{"formula": "bare, unpassivated NiSi(010) (space group No. 62, Pnma setting, b shortest)", "case": "surface Ni atom (bonded to 6 Si, and to Ru of the adsorbate; 1.2 Å below the adsorbate-free surface's top heavy atom) beside intact adsorbed RuO4, θ = 0.89 nm⁻²", "xc": "r²SCAN ΔSCF on r²SCAN+rVV10 geometries", "remark": "its lab check passed, but had no case like this; the thin slab distorts; the surface is metastable, as it has a lower form; partly dissociated, with a bond stretched by over 18%; its calibration, in a metal, may not carry over; at best metastable, as a reacted form is lower", "nickel 2p3/2 electron binding energy below the Fermi level after calibration against a single experimental peak [eV]": 853.21}
{"formula": "clean (110) surface of NiAl", "case": "surface Ni atom (bonded to 6 Al and 4 Ni, and to S of the adsorbate; 0.1 Å above the adsorbate-free surface's top heavy atom) beside intact adsorbed BuSH, θ = 1.08 nm⁻²", "xc": "RPBE ΔSCF on r²SCAN+rVV10 geometries", "remark": "its lab check passed, but had no case like this", "nickel 2p3/2 electron binding energy below the Fermi level after calibration against a single experimental peak [eV]": 852.78, "Ni 2p3/2 core-level shift with respect to the substrate line [eV]": -0.09}